bare TiN(100), reaction Si(nPr)Cl3 → SiC3H7Cl2* + Cl* (Si(nPr)Cl3 = trichloro(propyl)silane), 1.16 nm² cell, gas at 10 Pa / transition-state theory on optB88-vdW//r2SCAN+rVV10 (remark: r2SCAN+rVV10 missed its lab check on sticking probabilities; its electronic state is in doubt) / lg(k/s⁻¹) for the reaction starting from the adsorbed state, 250 °C: 2.1 / log10 of the rate constant of the reverse reaction in s⁻¹ at 250 °C: -5.8 / log10 of the reaction probability at 250 °C: -0.4
bare (111) face of copper, reaction Ru(EtCp)2 → C14H17Ru* + H* (by C-H scission; Ru(EtCp)2 = bis(ethylcyclopentadienyl)ruthenium) at a full inhibitor layer of 1,2-ethanedithiol (bound by ethanedithiol → C2H5S2* + ½ H2; 6.1 per nm²), 1.48 nm² cell, gas at 10 Pa / transition-state theory on optB88-vdW//r2SCAN+rVV10 (remark: not checked against measurements; a surface atom is drawn up, over an unknown barrier; from a constrained structure, not a true saddle; with estimated vibrations) / lg(k/s⁻¹) for the reaction starting from the adsorbed state, 250 °C: -10.3
a-HfO2 with a surface OH coverage of 6.7 per nm², reaction O-H* + Hf(NMe2)4 → O-Hf(NMe2)3* + HNMe2 (Hf(NMe2)4 = tetrakis(dimethylamido)hafnium) at a full inhibitor layer of butyltrihydroxysilane (bound by Si(nBu)(OH)3 + OH* → SiC4H11O3* + H2O; 4.2 per nm²), less one molecule per cell,, 1.19 nm² cell, gas at 10 Pa / transition-state theory on ωB97M-V//r2SCAN+rVV10 (remark: not checked against measurements; one patch of a glass that a learned potential made; the inhibitors move aside, over an unknown barrier; the reference layer relaxed to a lower form; with estimated vibrations) / lg(k/s⁻¹) for the reaction starting from the adsorbed state, 250 °C: -17.4
a-Al2O3 surface covered with fluorine at 7.2 atoms/nm², reaction F* + HfCl4 → Cl* + HfFCl3, 1.11 nm² cell, gas at 10 Pa / transition-state theory on HSE06-D3(BJ)//r2SCAN+rVV10 (remark: r2SCAN+rVV10 missed its lab check on sticking probabilities; a higher saddle may lie on the way; a lower path may exist; includes a rearrangement of the surface; one patch of a glass that a learned potential made; other bonds change too; the saddle may be that of another motion; the slab has a lower form) / lg(k/s⁻¹) for the reaction starting from the adsorbed state, 250 °C: 5.1 / log10 of the forward rate per site in s⁻¹ at 250 °C, ignoring the reverse reaction: 4.1
Si(100)-(2×1), with one NH2 and one H on each dimer, and every NH2 on the same side of the row, reaction Si-H* + HfCl4 → Si-HfCl3* + HCl, 1.18 nm² cell, gas at 10 Pa / transition-state theory on optB88-vdW//r2SCAN+rVV10 (remark: r2SCAN+rVV10 missed its lab check on sticking probabilities; with estimated vibrations) / lg(k/s⁻¹) for the reaction starting from the adsorbed state, 250 °C: -5.5
bare (0001) face of ruthenium, reaction [C4H9S]* + Si(OH)(OtBu)3 → OH* + [C4H9S]Si(OtBu)3 (Si(OH)(OtBu)3 = tris(tert-butoxy)(hydroxy)silane) at a full inhibitor layer of butanethiol (bound by BuSH → C4H9S* + ½ H2; 5.7 per nm²), 1.57 nm² cell, gas at 10 Pa / transition-state theory on optB88-vdW//r2SCAN+rVV10 (remark: not checked against measurements; a surface atom is drawn up, over an unknown barrier; an inhibitor lifts off the surface, over an unknown barrier; from a constrained structure, not a true saddle; its electronic state is in doubt; with estimated vibrations) / lg(k/s⁻¹) for the reaction starting from the adsorbed state, 250 °C: -61.0
bare W(110), reaction Al(iBu)3 → Al(iBu)2* + iBu* (Al(iBu)3 = triisobutylaluminium) at a full inhibitor layer of butanethiol (bound by BuSH → C4H9S* + ½ H2; 6.1 per nm²), less one molecule per cell,, 1.48 nm² cell, gas at 10 Pa / transition-state theory on optB88-vdW//r2SCAN+rVV10 (remark: not checked against measurements; from a constrained structure, not a true saddle; the inhibitors move aside, over an unknown barrier; the reference layer relaxed to a lower form; with estimated vibrations) / lg(k/s⁻¹) for the reaction starting from the adsorbed state, 250 °C: -53.7
α-cristobalite SiO2(101) with 4.9 single silanols per nm², reaction O-[C3H9Si]* + HfCl4 → O-HfCl3* + [C3H9Si]Cl at a full inhibitor layer of (dimethylamino)trimethylsilane (bound by SiMe3(NMe2) + H* → SiC3H9* + C2H7N; 2.5 per nm²), less one molecule per cell,, 1.63 nm² cell, gas at 10 Pa / transition-state theory on HSE06-D3(BJ)//r2SCAN+rVV10 (remark: not checked against measurements; with estimated vibrations) / lg(k/s⁻¹) for the reaction starting from the adsorbed state, 250 °C: -8.8
amorphous WO3 with 4.1 OH per nm² (a model of tungsten's native oxide), carrying the product of O-H* + RuCp2 → O-Ru(C5H5)* + CpH, reaction Ru(C5H5)* + H2 → RuH(C5H5)* + H* (with that H on an atom that held the fragment), 1.46 nm² cell, gas at 10 Pa / transition-state theory on optB88-vdW//r2SCAN+rVV10 (remark: not checked against measurements; one patch of a glass that a learned potential made; the path was followed in a higher electronic state; the precursor's own reaction is doubtful) / lg(k/s⁻¹) for the reaction starting from the adsorbed state, 250 °C: -2.1
wurtzite CoO(0001) with 5.7 bridging OH per nm² (a model of native cobalt oxide), reaction O-H* + HfCp2Me2 → O-Hf(C5H5)Me2* + CpH (HfCp2Me2 = bis(cyclopentadienyl)dimethylhafnium), 1.40 nm² cell, gas at 10 Pa / transition-state theory on HSE06-D3(BJ)//r2SCAN+rVV10 (remark: r2SCAN+rVV10 missed its lab check on sticking probabilities; a lower path may exist; with estimated vibrations) / lg(k/s⁻¹) for the reaction starting from the adsorbed state, 250 °C: 4.0
β-Si3N4(0001) with 6.0 OH and 6.0 NH per nm², carrying the product of O-H* + MoCp2H2 → O-MoH(C5H5)2* + H2, reaction MoH(C5H5)2* + H2 → MoH2(C5H5)* + CpH, 1.50 nm² cell, gas at 10 Pa / transition-state theory on ωB97M-V//r2SCAN+rVV10 (remark: not checked against measurements; the slab has a lower form; with estimated vibrations) / lg(k/s⁻¹) for the reaction starting from the adsorbed state, 250 °C: -14.3
a-Ta2O5 with a surface OH coverage of 4.7 per nm², reaction O-H* + MoCl5 → O-MoCl4* + HCl at a full inhibitor layer of butanethiol (bound by BuSH + OH* → C4H9S* + H2O; 3.1 per nm²), less one molecule per cell,, 1.27 nm² cell, gas at 10 Pa / transition-state theory on optB88-vdW//r2SCAN+rVV10 (remark: not checked against measurements; from a constrained structure, not a true saddle; one patch of a glass that a learned potential made; the products lie above the transition state; the slab has a lower form; with estimated vibrations) / lg(k/s⁻¹) for the reaction starting from the adsorbed state, 400 °C: 5.7
bare Mo(110), reaction Si(OH)(OtBu)3 → Si(OH)(OtBu)2* + OtBu* (Si(OH)(OtBu)3 = tris(tert-butoxy)(hydroxy)silane) at a full inhibitor layer of (dimethylamino)trimethylsilane (bound by SiMe3(NMe2) → SiC5H14N* + ½ H2; 2.0 per nm²), 1.54 nm² cell, gas at 10 Pa / transition-state theory on rev-vdW-DF2//r2SCAN+rVV10 (remark: not checked against measurements; a higher saddle may lie on the way; from a constrained structure, not a true saddle; the inhibitors move aside, over an unknown barrier; with estimated vibrations) / lg(k/s⁻¹) for the reaction starting from the adsorbed state, 250 °C: -22.2